Crystal, Symmetry, Case, Functional, Remark, Result
Sc2S, P-3m1, -, AM05, -, density of electronic states g(E) within roughly 0.2 eV on either side of the Fermi level 0.941 states/eV per atom; Fermi velocity averaged over the Fermi surface 2.171 10⁵ m/s
Pt3 Se4 Te2, P3m1, at 1 GPa, r²SCAN+D3(BJ), -, volume 21.4 A^3/atom
ordered CdSe0.6Te0.4, R3m, +1.5% uniaxial strain along [0001], MACE-MPA-0 (machine-learned potential), -, volume 33.0 A^3/atom
Al2 Fe7, P-3m1, -, hybrid DFT (HSE06), doubtful, formation energy -0.14 eV per atom
Al1 B1 Ga2 P4, P-42m, -, hybrid DFT (HSE06), without LO-TO splitting, highest phonon wavenumber at q = 0 (without LO–TO splitting) 603 cm⁻¹
Nb1 Ni1 Pt1, C2/c, -, v2-sregTM, -, density of electronic states g(E) within roughly 0.2 eV on either side of the Fermi level 0.709 states/eV per atom
Ag1 Ga2 Na1 Te4, I-4, -, AM05, -, Debye temperature from elastic constants 149.5 K
Ag2 Sc1 Si2, I4/mmm, -, DFT-PBEsol, without LO-TO splitting, highest phonon wavenumber at q = 0 (without LO–TO splitting) 534 cm⁻¹
La3 Mg2 O2 Sc1 Zr2, Fmmm, -, DFT (r2SCAN), -, formation energy -1.17 eV per atom
Al1 Sc1 Si1, I4/mmm, -, DFT-PBEsol, -, lowest zone-center optical phonon frequency (negative if imaginary) 146.2 cm⁻¹; phonon contribution to the basal-plane electrical resistivity at 300 K 19.96 μΩ cm; phonon-limited resistivity along the c axis at 300 K 20.89 μΩ cm; electron-phonon coupling strength λ 0.341; electron mean free path (EMFP) at 300 K 7.777 nm
Au3 Br6 Cs1 K2, C2/m, -, DFT-PBEsol, -, ρ 3.741 g/cm^3; mean nearest-neighbour (NN) spacing 2.637 Å; a-axis lattice constant 9.477 Å; lattice constant b 16.36 Å; conventional unit cell angle β 113.0 deg; mean bond length at the K site for 6-fold coordination 3.317 Å
ordered Al0.4In0.6P0.8Sb0.2, R3m, -, SevenNet-l3i5 (machine-learned potential), without LO-TO splitting, highest phonon wavenumber at q = 0 (without LO–TO splitting) 397 cm⁻¹